Within r²SCAN, Ba3Au [Immm] is found to have a formation energy of -0.43 eV per atom.

orthorhombic BaMgTe2 [Pmc21] was studied in r2SCAN+rVV10, where its formation energy equals -1.38 eV per atom.

trigonal F2IK3 [P-3m1] was studied in r²SCAN, where its crystallographic density D_x equals 3.05 g/cm3, its energy above the convex hull of competing phases equals 108 meV/atom and its E_coh equals 3.34 eV per atom.

rhombohedral KLiPb2Te3 [R3m] was studied in r²SCAN, where its static ε_r equals 25.5.

Within r2SCAN+rVV10, from the Fermi surface, hexagonal KMo3S6 [P-62m] is found to have a ⟨ħω_p⟩ of 2.13 eV.

Within r²SCAN, tetragonal Os2P2Rb [I4/mmm] is found to have a V/N of 21.4 Å³ per atom.

Within r²SCAN, LiBiMgO4 [Imma] is found to have a formation energy of -1.80 eV per atom.

Within r²SCAN, ScMgH4 [R-3m] is found to have a crystallographic density D_x of 2.27 g/cm3, an energy above the convex hull of competing phases of 50 meV/atom, an E_coh of 2.97 eV per atom and a density of states at the Fermi energy of 0.21 per eV per atom.

CaY2H4O2 [Imm2] was studied in r²SCAN, where its net spin moment equals 0.00 μ_B/atom.

Within r²SCAN, RbBF4 [F-43m] is found to have an ε_∞ of 1.75, a lowest optical phonon frequency at Γ of -29 cm⁻¹ and a frequency of the highest optical mode at the Γ point (LO–TO splitting included) of 1136 cm⁻¹.

Within r2SCAN+rVV10, orthorhombic Br3Cu2Rb [Cmcm] (remark: without LO-TO splitting) is found to have a maximum zone-center phonon frequency (no LO-TO splitting) of 218 cm⁻¹.

Within G₀W₀@r2SCAN, monoclinic BrF8N [Cm] (start: r²SCAN) is found to have a lowest direct QP gap from one-shot GW starting from r2SCAN of 8.82 eV and a difference between the direct and fundamental band gaps (G0W0 from r2SCAN) of 0.00 eV.

trigonal AgAlCl6Mg [P312] was studied in r2SCAN+rVV10, where its electron effective mass m* equals 0.42 mₑ.

orthorhombic IO2Ta [Cmcm] was studied in r2SCAN+rVV10, where its lowest optical phonon frequency equals 37 cm⁻¹, its frequency of the highest optical mode at the Γ point (LO–TO splitting included) equals 806 cm⁻¹ and its summed width of the hyperbolic frequency windows equals 523 cm⁻¹.

Within r2SCAN+rVV10, PtS-type platinum(II) oxide is found to have a net spin moment of 0.00 μ_B/atom.

Within r²SCAN, orthorhombic Br2CsGaS [Pca21] is found to have a V/N of 35.3 Å³ per atom.

Within LDA, TcRu2RhB6 [P3m1] is found to have an attenuation length at a wavelength of 30.4 nm from time-dependent DFT of 19.7 nm, an attenuation length at a wavelength of 58.4 nm from time-dependent DFT of 5.3 nm, a reflectivity at 30.4 nm (TDDFT) of 1.17 % and a reflectivity at 58.4 nm (TDDFT) of 34.5 %.

Within r2SCAN+rVV10 with independent particles and HSE06's gap, where absorption reaches 1 per μm, rhombohedral Li4Mg2N2O [R3m] is found to have an absorption onset (α = 1 μm⁻¹) of 2.61 eV.

PbFCl-type bismuth oxybromide was studied in r2SCAN+rVV10, where its static ε_r equals 44.1.

Within GGA-PBE, tetragonal CoSi2Tc3 [P4/mmm] is found to have a V/N of 12.8 Å³ per atom.

orthorhombic Ge2PdY [Immm] was studied in r²SCAN, where its V/N equals 19.3 Å³ per atom.

Ag2PbBr4 [P4/mmm] was studied in r²SCAN, where its theoretical smallest direct gap equals 1.46 eV.

monoclinic O3PbSr2 [C2] was studied in r2SCAN+rVV10, where its net spin moment equals 0.00 μ_B/atom.

tetragonal Cu3Te2 [P4mm] was studied in r2SCAN+rVV10, where its formation energy equals -0.04 eV per atom.

tetragonal As2PdRb2Zr [P42/nmc] was studied in r2SCAN+rVV10, where its theoretical smallest direct gap equals 0.31 eV.

Within r2SCAN+rVV10, CsCl-type lead telluride is found to have a crystallographic density D_x of 8.95 g/cm3, an energy above the convex hull of competing phases of 253 meV/atom, an E_coh of 3.04 eV per atom and a density of states at the Fermi energy of 0.58 per eV per atom. In the lab, PbTe (Fm-3m) shows a density of 8.16 g/cm³ (300 K) and a cohesive energy of 465 kJ/mol (heats of formation).

Within r²SCAN, monoclinic Cu3KLi2N2 [C2] is found to have a crystallographic density D_x of 3.70 g/cm3, an energy above the convex hull of competing phases of 69 meV/atom and an E_coh of 3.31 eV per atom.

monoclinic strontium tellurate [P2/c] was studied in HSE, where its theoretical band gap E_g equals 3.90 eV.

monoclinic potassium thiocyanate [Cm] was studied in at 0 K, r2SCAN, where its largest clamped electro-optic coefficient equals 1.44 pm/V, its largest product of refractive index cubed and clamped Pockels coefficient equals 7.1 pm/V and its maximum clamped electro-optic figure of merit n³r/ε (ε along the field) equals 1.35 pm/V.

Within r²SCAN, AgScS2 [Pnma] is found to have a theoretical Kane energy parameter of the lowest vertical band-to-band transition of 0.10 eV.

Sr2SnTe3 [Imm2] was studied in r²SCAN, where its formation energy equals -1.43 eV per atom.

Within an optimally tuned hybrid with spin-orbit coupling, rhombohedral S4SnSr3 [R3m] is found to have a theoretical band gap E_g of 1.71 eV.